Calculated properties

- Co₈Si (I4/mmm), Zn substituting for Co (ZnCo) (next to 11 Co and 1 Si), 1 in 24: r2SCAN density of states N(E) averaged over approximately E_F ± 0.4 eV 0.749 states/eV per atom, spin polarization ratio near the Fermi energy -60.75 %, net spin magnetization integrated over the cell 39.42 μB, largest atomic spin magnetic moment 1.846 μB
- Pt₂BiTe₃ (P-3m1), Sn substituting for Bi (SnBi), 1 in 6: PBEsol density of states N(E) averaged over approximately E_F ± 0.4 eV 0.417 states/eV per atom
- Sc₄RuCo₃ (P4/mmm), Lu substituting for Sc (LuSc) (next to 8 Co), 1 in 16: r2SCAN (remark: doubtful) density of states N(E) averaged over approximately E_F ± 0.4 eV 0.488 states/eV per atom
- Ni4Ag3In3 (P-3m1): r2SCAN+rVV10 density of states N(E) averaged over approximately E_F ± 0.4 eV 0.546 states/eV per atom
- Hf₃ZrS₇Te (Pm), neutral native S interstitial (Sᵢ), 24-atom cell: HSEsol (remark: doubtful: the average over energy may be far from the value at the Fermi level itself, and can even change the other way) density of states N(E) averaged over approximately E_F ± 0.4 eV 0.055 states/eV per atom
- PdAuSn (I4mm), Cd substituting for Au (CdAu), 1 in 9: mBEEF density of states N(E) averaged over approximately E_F ± 0.4 eV 0.369 states/eV per atom
- MnFe₃N₄ (I-42m), Cu substituting for Mn (CuMn), 1 in 4: r2SCAN+rVV10 density of states N(E) averaged over approximately E_F ± 0.4 eV 0.584 states/eV per atom
- Nb2Pd (Fmmm), Mo substituting for Nb, 1 in 18: HSE06 density of states N(E) averaged over approximately E_F ± 0.4 eV 0.546 states/eV per atom
- LaZn₃In (C2/m), Cd substituting for Zn (CdZn) (4-fold site), 1 in 18: vdW-DF2 density of states N(E) averaged over approximately E_F ± 0.4 eV 0.490 states/eV per atom
- AgCuS₆ (P-1), neutral Ag on the Cu site (AgCu), 32-atom cell: r2SCAN density of states N(E) averaged over approximately E_F ± 0.4 eV 0.283 states/eV per atom
- 2H-NbS₂: optPBE-vdW density of states N(E) averaged over approximately E_F ± 0.4 eV 0.724 states/eV per atom
- La₄GeBiTe₂ (P2/m), Sb substituting for Bi (SbBi), 1 in 4: mBEEF density of states N(E) averaged over approximately E_F ± 0.4 eV 0.360 states/eV per atom
- Si7C5Ge2 (I-4m2): LDA density of states N(E) averaged over approximately E_F ± 0.4 eV 0.190 states/eV per atom
- Ta₇Nb₅ (Cmmm), vanadium substituting for Nb (site 3 of 3), 1 in 10: PBEsol density of states N(E) averaged over approximately E_F ± 0.4 eV 1.362 states/eV per atom
- Nb2RhCo2 (P4/mbm), Ni substituting for Rh, 1 in 6: SG4 density of states N(E) averaged over approximately E_F ± 0.4 eV 0.871 states/eV per atom
- La₂RhAl₄Ge₂ (C2/m), neutral H at an interstitial site (Hᵢ), 36-atom cell: r2SCAN+SOC density of states N(E) averaged over approximately E_F ± 0.4 eV 0.369 states/eV per atom